Within DFT (r2SCAN), interstitial C at the coincidence interface of IrAl(110) with Ta-terminated WC-type TaN(0001) (one solute atom per 1.14 nm², matched at 9:16 surface cells, rotated by 5.9°, TaN strained by -0.4% and -4.2%) (remark: not checked against measurements; an idealized interface, with no sites tried inside the TaN; the host has moments that may be an artifact; the conductor would break within itself first) is found to have a free-surface segregation energy from an interstitial site in bulk IrAl (negative if bound) (solute on the IrAl fracture surface) of -3.71 eV.